DFT results

HSE06 ΔSCF on r²SCAN+rVV10 geometries run on InGaZnO4 (amorphous, bare surface), surface Zn atom (bonded to 3 O, and to N of the adsorbate; 1.6 Å below the adsorbate-free surface's top heavy atom) beside reacted SiH(NMe2)3 (split into C6H18N3Si (on O and Zn) and H (on Ga)), surface coverage 0.86 nm⁻² (remark: its lab check passed, but had no case like this; one small patch, and a learned potential made the glass; its calibration, in a metal, may not carry over; other products may be lower) finished: Zn 2p3/2 BE (vs. E_vac of the adsorbate-free surface, one-point calibration to experiment) = 1027.39 eV